[revTPSS] Mo2W3Al in Cm (remark: doubtful: it includes the strain energy of another functional's geometry): energy of mixing ΔE_mix (reference states: Mo5Al and W5Al, both in space group C2/m) = -9.429 meV per atom